Simulation summary

P substituting for Ti at the coincidence interface of C54 TiSi2(001) with Ru(0001), one solute atom per 0.79 nm², matched at 1:3 surface cells, rotated by 29.9°, Ru strained by 2% and 1.4%, with a the shortest axis and c the longest; r2SCAN meta-GGA (remark: this method missed its lab check; an idealized interface, with no sites tried inside the Ru; the conductor would break within itself first); Rice-Wang change in work of separation per solute atom, solute on the Ru fracture surface (negative if embrittling) -3.36 eV; areal change in interface separation energy caused by the solute, solute left on the Ru surface -0.68 J m-2
H at the Σ5 (210)[001] symmetric tilt grain boundary in fcc Ag, one solute atom per 0.75 nm²; DFT (PBEsol) (remark: only its sign in r2SCAN was checked against measurements); Rice-Wang change in work of separation per solute atom, solute at its most stable site on either fracture surface (negative if embrittling) -0.38 eV
Co at the Mo(110)/TiN(111) coincidence interface with N-terminated TiN, one solute atom per 0.98 nm², matched at 14:13 surface cells, rotated by 0.8°, TiN strained by 0.2% and -2.7%; r2SCAN meta-GGA (remark: this method missed its lab check; an idealized interface, with no sites tried inside the TiN; the fracture surfaces are metastable); Rice-Wang change in work of separation per solute atom, solute on the TiN fracture surface (negative if embrittling) -1.20 eV; solute-induced change in the work of separation per unit area, with the solute left on the TiN fracture surface -0.20 J m-2
W substituting for Co at the coincidence interface of Si-terminated CoSi2(111) with two sheets of graphene, one solute atom per 1.10 nm², matched at 3:7 surface cells, rotated by 10.9°, graphene strained by 0.1% and 0.1%; rev-vdW-DF2 (remark: the same calculation in r2SCAN missed its lab check; an idealized interface, with no sites tried inside the graphene); Rice-Wang change in work of separation per solute atom, solute on the CoSi2 fracture surface (negative if embrittling) 0.00 eV
substitutional Cu at the Al site of the Σ5 (210)[001] symmetric tilt grain boundary in CsCl-type RuAl, one solute atom per 1.19 nm²; RPBE (remark: not checked against measurements); ΔW_sep per solute atom (Rice-Wang), as-cleaved solute site, negative for embrittlement 0.31 eV
B (interstitial) at the (110) NiAl // (0001) Ru coincidence interface, one solute atom per 0.93 nm², matched at 8:15 surface cells, rotated by 30°, Ru strained by -0.2% and -2.2%; RPBE (remark: the same calculation in r2SCAN missed its lab check; an idealized interface, with no sites tried inside the Ru; the conductor would break within itself first); Rice-Wang change in work of separation per solute atom, solute on the Ru fracture surface (negative if embrittling) 0.24 eV
Cl substituting for Si at the coincidence interface of tetragonal MoSi2(110) with TiN(001), one solute atom per 1.06 nm², matched at 6:12 surface cells, rotated by 1.7°, TiN strained by 2.7% and -3.8%; RPBE (remark: the same calculation in r2SCAN missed its lab check; an idealized interface, with no sites tried inside the TiN); Rice-Wang change in work of separation per solute atom, solute on the MoSi2 fracture surface (negative if embrittling) -2.41 eV
P_Si substitutional defect at the coincidence-site interface of tetragonal-phase WSi2(110) and Ta-terminated WC-structured TaN(0001), one solute atom per 0.71 nm², matched at 4:9 surface cells, rotated by 0.2°, TaN strained by 3.1% and 2.3%; r2SCAN meta-GGA (remark: this method missed its lab check; an idealized interface, with no sites tried inside the TaN; the host has moments that may be an artifact; the conductor would break within itself first); Rice-Wang change in work of separation per solute atom, solute on the TaN fracture surface (negative if embrittling) -1.45 eV; solute-induced change in the work of separation per unit area, with the solute left on the TaN fracture surface -0.33 J m-2
Al3Sc(111) / SiO2(0001) α-quartz (O-terminated) coincidence interface containing interstitial B, one solute atom per 0.87 nm², matched at 3:4 surface cells, rotated by 30°, SiO2 strained by 1.7% and 1.7%; DFT (PBEsol) (remark: the same calculation in r2SCAN missed its lab check; an idealized interface, with no sites tried inside the SiO2; the partner has distorted; depends on the coverage, as the displaced atoms near their own image; the fracture surfaces are metastable; may depend strongly on the coverage; a lower structure may exist; the conductor would break within itself first; the bare oxygen-rich face may have a lower form); Rice-Wang change in work of separation per solute atom, solute on the Al3Sc fracture surface (negative if embrittling) 0.73 eV
Al_Si substitutional defect at the (103) symmetric [010]-tilt grain boundary in C11b MoSi2, one solute atom per 0.99 nm²; r2SCAN meta-GGA (remark: not checked against measurements); Rice-Wang change in work of separation per solute atom, solute at its most stable site on either fracture surface (negative if embrittling) 0.43 eV; change in work of separation per unit area (solute at its most stable site on either fracture surface) 0.07 J m-2; fracture-surface segregation energy, lowest over the sites of both surfaces, relative to substitutional solute in bulk MoSi2 (negative = attractive) 0.02 eV
Ta at the coincidence-lattice interface between Ir(111) and Si-terminated 3C-SiC(111), one solute atom per 0.77 nm², matched at 4:3 surface cells, rotated by 30°, SiC strained by 1.9% and 1.9%; DFT (PBEsol) (remark: the same calculation in r2SCAN missed its lab check; an idealized interface, with no sites tried inside the SiC; the conductor would break within itself first; includes a transfer of charge that parted faces wouldn't have); Rice-Wang change in work of separation per solute atom, solute on the SiC fracture surface (negative if embrittling) 3.88 eV
Mo at the coincidence interface of Ru(0001) with TiN(001), one solute atom per 1.01 nm², matched at 16:11 surface cells, rotated by 4.3°, TiN strained by 3.1% and -0.2%; DFT (PBEsol) (remark: the same calculation in r2SCAN missed its lab check; an idealized interface, with no sites tried inside the TiN); Rice-Wang change in work of separation per solute atom, solute on the Ru fracture surface (negative if embrittling) -0.07 eV
sigma-5 (310)[001] symmetric tilt grain boundary in fcc Au with S impurity, one solute atom per 0.54 nm²; RPBE (remark: only its sign in r2SCAN was checked against measurements); Rice-Wang change in work of separation per solute atom, solute at its most stable site on either fracture surface (negative if embrittling) -1.15 eV
Br at the Σ9 (114)[1-10] symmetric tilt grain boundary in bcc Mo, one solute atom per 0.84 nm²; DFT (PBEsol) (remark: only its sign in r2SCAN was checked against measurements); Rice-Wang change in work of separation per solute atom, solute at its most stable site on either fracture surface (negative if embrittling) -4.44 eV
Zn-doped Mo(110)/bilayer graphene coincidence interface, one solute atom per 1.12 nm², matched at 16:22 surface cells, rotated by 6.2°, graphene strained by -0.1% and -2.6%; rev-vdW-DF2 (remark: the same calculation in r2SCAN missed its lab check; an idealized interface, with no sites tried inside the graphene); Rice-Wang change in work of separation per solute atom, solute on the Mo fracture surface (negative if embrittling) -0.18 eV
W at the coincidence interface of Cu(111) with Ti(0001), one solute atom per 0.66 nm², matched at 4:3 surface cells, rotated by 30°, Ti strained by -0.6% and -0.6%; RPBE (remark: the same calculation in r2SCAN missed its lab check; an idealized interface, with no sites tried inside the Ti; the conductor would break within itself first); Rice-Wang change in work of separation per solute atom, solute on the Ti fracture surface (negative if embrittling) 1.09 eV
In_Cu substitutional defect at the (112) symmetric [1-10]-tilt grain boundary in θ-CuAl2, one solute atom per 0.83 nm²; RPBE (remark: not checked against measurements; a lower, rearranged form isn't counted; the fracture surfaces are metastable); Rice-Wang change in work of separation per solute atom, solute at its most stable site on either fracture surface (negative if embrittling) -1.54 eV
Mo_Ir at the Σ3 (112)[1-10] STGB in CsCl-type IrAl, one solute atom per 0.88 nm²; DFT (PBEsol) (remark: not checked against measurements); Rice-Wang change in work of separation per solute atom, solute at its most stable site on either fracture surface (negative if embrittling) 0.74 eV
B at the [1-10] Σ19 (116) symmetric tilt grain boundary in bcc W, one solute atom per 0.62 nm²; r2SCAN meta-GGA (remark: only its sign was checked against measurements); Rice-Wang change in work of separation per solute atom, solute at its most stable site on either fracture surface (negative if embrittling) 0.12 eV; change in work of separation per unit area (solute at its most stable site on either fracture surface) 0.03 J m-2
Cu substituting for Ni at the coincidence interface of Si-terminated NiSi2(111) with Ti-terminated TiN(111), one solute atom per 0.88 nm², matched at 7:12 surface cells, rotated by 10.9°, TiN strained by -2.8% and -2.8%; r2SCAN meta-GGA (remark: this method missed its lab check; an idealized interface, with no sites tried inside the TiN; the conductor would break within itself first); Rice-Wang change in work of separation per solute atom, solute on the NiSi2 fracture surface (negative if embrittling) 0.24 eV; solute-induced change in the work of separation per unit area, with the solute left on the NiSi2 fracture surface 0.04 J m-2
Ta_Al substitutional defect at the Σ9 (221)[1-10] symmetric tilt GB in NiAl (CsCl type), one solute atom per 0.74 nm²; RPBE (remark: not checked against measurements; the cut leaves faces that lie above the crystal's plain ones); Rice-Wang change in work of separation per solute atom, solute at its most stable site on either fracture surface (negative if embrittling) 0.10 eV
Ta on the Al site at the Σ11 (113)[1-10] symmetric tilt grain boundary in L1_2 Al3Sc, one solute atom per 1.11 nm²; DFT (PBEsol) (remark: not checked against measurements); Rice-Wang change in work of separation per solute atom, solute at its most stable site on either fracture surface (negative if embrittling) 0.25 eV
Cl substituting for Co at the coincidence interface of B20 CoSi(001) with TiN(001), one solute atom per 0.77 nm², matched at 4:9 surface cells, rotated by 0°, TiN strained by -2.4% and -2.4%; RPBE (remark: the same calculation in r2SCAN missed its lab check; an idealized interface, with no sites tried inside the TiN; the interface was relaxed in a higher electronic state; the host has moments that may be an artifact); Rice-Wang change in work of separation per solute atom, solute on the CoSi fracture surface (negative if embrittling) -3.31 eV
Zr substituting for Ti at the (113) twin boundary in C54 TiSi2, one solute atom per 0.72 nm², with a the shortest axis and c the longest; RPBE (remark: not checked against measurements; the fracture surfaces are metastable); Rice-Wang change in work of separation per solute atom, solute at its most stable site on either fracture surface (negative if embrittling) -0.18 eV